{"compound": "InGaZnO4 (amorphous)", "system": "In atom (bonded to 5 O; 3.46 Å from the defect) at interstitial H (charge +1; as a hydroxyl; nearest metals Ga at 2.4 Å, Zn at 2.5 Å, In at 2.7 Å, Ga at 2.8 Å and In at 3.1 Å)", "method": "LAK on r²SCAN geometries", "remark": "such values missed their lab check, which had only other elements; a learned potential made the glass", "quadrupole coupling C_Q of ¹¹⁵In [MHz]": 284}